Simulation summary

| formula | space group | system | theory | remark | result |
|---|---|---|---|---|---|
| (100)-oriented SrAg$_8$Al$_4$ surface | I4/mmm | - | r2SCAN meta-GGA | - | surface energy per unit area 0.98 J/m^2 |
| LiBa$_8$Ag$_7$Te$_8$F$_8$ | I-4m2 | - | r²SCAN+rVV10 | - | atomic volume 24.5 Å³ per atom |
| aluminium arsenide | - | - | DD-RSH-CAM with spin-orbit coupling | - | theoretical DD-RSH-CAM E$_g$(min. direct) − E$_g$(fundamental) 0.94 eV |
| Ba4Pd3Cu | Pmm2 | - | r²SCAN+rVV10 | - | formation enthalpy -0.42 eV/atom |
| (211)-oriented YNi$_4$Ge$_2$ surface | P4$_2$/mnm | no spin | r2SCAN meta-GGA | - | surface energy per unit area 1.58 J/m^2 |
| ErCo3Ni2 | #191 | - | r2SCAN meta-GGA | 4f moments left out | net spin moment 0.96 μB per atom |
| La$_{24}$ScGa$_7$O$_{48}$ | Cm | - | r²SCANh | - | density 6.09 g/cm^3; E$_{hull}$ (compound itself excluded from the hull) 9 meV/atom |
| RhGa15Ge4Sb8Te4 | Cm | - | r²SCAN+rVV10 | - | net spin moment 0.00 μB per atom |